DFT results

When orthorhombic Mg3HgO4 (space group No. 65) is calculated with r2SCAN, the hole mass (along a) is 0.45 m_e and the hole mass (along c) is 1.7 m_e.
We ran r²SCAN+rVV10 on rhombohedral Na2Pb(OH)6 (space group No. 148) and found that its hole mass (in the ab plane) is 5.1 m_e and its hole mass (along c) is 9.1 m_e.
We ran r²SCAN+rVV10 on KInSbH (space group R3m) and found that its hole mass (in the ab plane) is 0.30 m_e.
We ran r²SCAN+rVV10 on FrRbAu4P2 (space group I-4m2) and found that its hole mass (in the ab plane) is 0.89 m_e and its hole mass (along c) is 0.69 m_e.
We ran r²SCAN+rVV10 on tetragonal Al2Se2S (space group No. 109) and found that its hole mass (in the ab plane) is 0.46 m_e and its hole mass (along c) is 8.3 m_e.
When AuInS2 (space group Pccm) is calculated with r²SCAN+rVV10, the hole mass (along c) is 0.38 m_e, the hole mass (along a) is 0.54 m_e and the hole mass (along b) is 0.85 m_e.
When monoclinic SrCo2(PO4)2·2H2O (space group No. 12) is calculated with r²SCAN+U, the hole mass (along b) is 3.0 m_e and the hole mass (along a) is 3.3 m_e.
When Ba3CaLa2Cu6O13 (space group Cm) is calculated with r2SCAN, the hole mass (along a) is 0.74 m_e, the hole mass (along b) is 1.1 m_e and the hole mass (normal to the ab plane) is 20 m_e.
We ran r²SCAN+U on monoclinic Ba2NdWO6 (space group No. 12) and found that its hole mass (at 7° from c) is 2.2 m_e, its hole mass (along b) is 2.4 m_e and its hole mass (at 7° from the normal to the bc plane) is 17 m_e.
We ran r²SCAN+rVV10 on rhombohedral Ra2NBr (space group No. 166) and found that its hole mass (in the ab plane) is 1.4 m_e and its hole mass (along c) is 1.7 m_e.
We ran r2SCAN on zinc monosulfide polytype 54R and found that its hole mass (in the ab plane) is 1.1 m_e and its hole mass (along c) is 2.2 m_e. Experimentally, ZnS (wurtzite, P63mc) has a hole mass of 0.49 m_e (in the basal plane, top valence band (Γ9)) and a hole mass of 1.4 m_e (along c).
When Nb2Rh2GaSb (space group I-42d) is calculated with r2SCAN, the hole mass (in the ab plane) is 0.38 m_e and the hole mass (along c) is 1.6 m_e.
When Na4Ni5O10 (space group P-1) is calculated with r²SCAN+U, the hole mass (along a) is 2.9 m_e and the hole mass (at 16° from b) is 40 m_e.
When orthorhombic Cs2TlAs (space group No. 38) is calculated with r²SCAN+rVV10, the hole mass (along a) is 1.8 m_e, the hole mass (along b) is 2.5 m_e and the hole mass (along c) is 3.2 m_e.
We ran r2SCAN on monoclinic Y4N2S3 (space group No. 12) and found that its hole mass (at 10° from the normal to the ab plane) is 0.37 m_e, its hole mass (along b) is 1.2 m_e and its hole mass (at 10° from a) is 3.8 m_e.
When orthorhombic La2UN4 (space group No. 55) is calculated with r2SCAN, the hole mass (along c) is 1.3 m_e, the hole mass (along a) is 1.6 m_e and the hole mass (along b) is 4.5 m_e.
When Ni(NH3)4(NO2)2 (space group C2/m) is calculated with r²SCAN+U+rVV10, the hole mass (along a) is 2.7 m_e and the hole mass (along b) is 7.6 m_e.
When orthorhombic Rb2ZnH4 (space group No. 62) is calculated with r2SCAN, the hole mass (along a) is 1.4 m_e, the hole mass (along b) is 4.5 m_e and the hole mass (along c) is 5.7 m_e.
We ran r²SCAN+rVV10 on tetragonal FrAuBr3 (space group No. 139) and found that its hole mass (in the ab plane) is 0.14 m_e and its hole mass (along c) is 1.2 m_e.
We ran r²SCAN+rVV10 on orthorhombic La3GaSe6 (space group No. 36) and found that its hole mass (along c) is 0.65 m_e, its hole mass (along a) is 3.9 m_e and its hole mass (along b) is 6.4 m_e.
When Sr2NBr (space group R-3m) is calculated with r2SCAN, the hole mass (in the ab plane) is 9.8 m_e and the hole mass (along c) is 45 m_e.
When hexagonal Ta2S3 (space group No. 182) is calculated with r2SCAN, the hole mass (in the ab plane) is 0.68 m_e and the hole mass (along c) is 0.59 m_e.
We ran r2SCAN on 51R-carborundum and found that its hole mass (in the ab plane) is 1.2 m_e and its hole mass (along c) is 3.5 m_e. Experimentally, SiC (4H, P63mc) has a hole mass of 0.66 m_e (in the basal plane) and a hole mass of 1.75 m_e (along c, 298 K).
We ran r²SCAN+U on triclinic CsCoRuF6 (space group No. 2) and found that its hole mass (along [01−1]) is 2.0 m_e.
When monoclinic SrMnCl6 (space group No. 15) is calculated with r²SCAN+U+rVV10, the hole mass (at 22° from the normal to the bc plane) is 4.2 m_e, the hole mass (at 20° from [10−1]) is 7.8 m_e and the hole mass (along b) is 8.7 m_e.
When trigonal MnThI6 (space group No. 162) is calculated with r²SCAN+U+rVV10, the hole mass (in the ab plane) is 1.5 m_e and the hole mass (along c) is 1.9 m_e.
We ran r2SCAN on monoclinic La4Al6O15 (space group No. 15) and found that its hole mass (at 7° from [10−1]) is 7.5 m_e and its hole mass (at 20° from [101]) is 13 m_e.
We ran r²SCAN+U on orthorhombic NaCrU2O8 (space group No. 65) and found that its hole mass (along a) is 1.9 m_e, its hole mass (along b) is 3.1 m_e and its hole mass (along c) is 6.7 m_e.
When monoclinic Tl3DyTm2Se6 (space group No. 12) is calculated with r²SCAN+rVV10, the hole mass (normal to the ab plane) is 0.15 m_e, the hole mass (along b) is 0.47 m_e and the hole mass (along a) is 0.47 m_e.
We ran r²SCAN+rVV10 on monoclinic CuTe2Cl (space group No. 14) and found that its hole mass (at 12° from c) is 0.82 m_e, its hole mass (along b) is 1.4 m_e and its hole mass (at 12° from the normal to the bc plane) is 3.5 m_e.
We ran r²SCAN+rVV10 on rhombohedral Sn(SeO3)2 (stannic selenite) (space group No. 146) and found that its hole mass (in the ab plane) is 7.7 m_e and its hole mass (along c) is 3.2 m_e.
We ran r²SCAN+rVV10 on LiHI (space group C2/m) and found that its hole mass (at 16° from the normal to the bc plane) is 4.2 m_e, its hole mass (along b) is 5.7 m_e and its hole mass (at 16° from c) is 18 m_e.